{"formula": "rhombohedral H6PdPt", "sg": "No. 148", "case": "-0.8% (10-10) biaxial strain", "xc": "PBEsol+DMFT", "largest lasting moment of a d shell in the paramagnet [μB]": 0.018, "largest instantaneous moment of a d shell [μB]": 0.816, "mass enhancement of the quasiparticles": 1.021}
{"formula": "hexagonal SnV", "sg": "No. 191", "xc": "PBEsol+DMFT", "largest lasting moment of a d shell in the paramagnet [μB]": 0.481, "largest instantaneous moment of a d shell [μB]": 1.982, "mass enhancement of the quasiparticles": 1.561}